At the HSE12 level, a (100)-oriented CaZnGa3 surface [I-4m2] (6.2 Å film) (remark: doubtful) shows a density of states within about 0.2 eV of the Fermi level of 0.361 states/eV per atom.
At the r²SCAN level, a thin (10-10)-oriented layer of KCoCl3 (about 12 Å thick (on the ordered crystal's own axes), with Na for the outermost K) (remark: doubtful: the run may have ended in a false, metastable or unconverged electronic or spin state) shows a largest spin moment on one atom of 2.581 μB.
At the DFT-LDA level, a neutral missing mercury atom (next to 4 S) in Cd3Hg2S4Te [Imm2] (30-atom cell, from the pure elements) (remark: doubtful: it includes the strain energy of another functional's geometry) shows a defect formation energy of 3.1 eV.
At the HSE03 level, a (110)-oriented Ag5Te2Se surface [C2/c] (8.7 Å film) (remark: doubtful: it includes the strain energy of another functional's geometry) shows a surface energy of 0.1 J/m².
According to PET-OMat-S (machine-learned potential), La3RuIn [P63/mmc] has a shear modulus (Hill average) of 20.88 GPa, a Young's modulus (Hill average) of 52.51 GPa, an elastic constant C11 of 62.31 GPa, an elastic constant C12 of 18.29 GPa, an elastic constant C13 of 21.59 GPa and an elastic constant C33 of 80.34 GPa.
According to r²SCAN+D3(BJ)-ATM, a strontium substitutional on potassium (8-fold site) in K2P3 [Fddd] (1 in 16) (remark: doubtful) has a net spin moment of the cell of 0.326 μB and a largest spin moment on one atom of 0.019 μB.
At the GGA-PBEsol level, Nb5WGa2 [P-4m2] shows a volume of 16 Å³ per atom.
At the HSE12s level, a (010)-oriented In2B2PAs3 surface [Cm] (3.7 Å film) (remark: doubtful: it includes the strain energy of another functional's geometry) shows a surface energy of 0.2 J/m².
At the PET-MAD-S 1.6 (machine-learned potential) level, As substituting for Si (site 2 of 2) in Pd2Si [P31m] (1 in 9) shows a substitution energy of 0.8 eV.
At the PET-OMat-S (machine-learned potential) level, a neutral missing sodium atom (site 1 of 2) in Na2CdPbO4 [P2/m] (32-atom cell, from the pure elements) shows a defect formation energy of 3.7 eV.
According to GGA-PBEsol, BaMg2Ti2O7 [Cmm2] has an energy of formation of -3.0 eV per atom.
At the MACE-MPA-0 (machine-learned potential) level, a zirconium substitutional on hafnium in Hf2CSn [R-3m] (1 in 14) shows a substitution energy of 0.0 eV.